{"formula": "Ga2RuCo", "sg": "Fm-3m", "xc": "r2SCAN", "site magnetic moment (max.) [Bohr magnetons]": 0.88, "Js [T]": 0.00, "modulus of the electron spin polarization P(EF) [%]": 0.00, "lowest energy among non-FM spin configurations, referenced to FM [meV per magnetic atom]": -27}
{"formula": "Ga14RuSiN16", "sg": "Cm", "xc": "r2SCAN", "site magnetic moment (max.) [Bohr magnetons]": 1.01, "Js [T]": 0.06, "lowest energy among non-FM spin configurations, referenced to FM [meV per magnetic atom]": 28}